Simulation summary

Compound & Space group & Case & Method & Result \\
\hline
Al3B5N8 & Imm2, orthorhombic & - & rev-vdW-DF2 & volume 10.2 Å³ per atom \\
BaCd2PAs & P4mm, tetragonal & - & PET-MAD-S 1.6 (machine-learned potential) & volume 30.1 Å³ per atom \\
cubic CaTiO3 & Pm-3m, cubic & - & PBEsol & lowest optical phonon at the zone centre (negative if imaginary) -136.0 cm⁻¹ \\
LiZn2O3 & C2/c, monoclinic & -0.8% strain applied along the [010] axis & r2SCAN & volume 9.1 Å³ per atom \\
Cs3TlCl6 & Fm-3m, cubic & - & PBE & formation energy -1.51 eV per atom \\
BaAl2HfO6 & R32, rhombohedral & - & PBE & mean electron effective mass 0.55 electron masses \\
PbAl2TiO6 & Imm2, orthorhombic & - & PBE & hole mass (harmonic mean over directions) 1.303 m_e \\
ScNiP & Pnma, orthorhombic & - & LDA & formation energy -1.35 eV per atom \\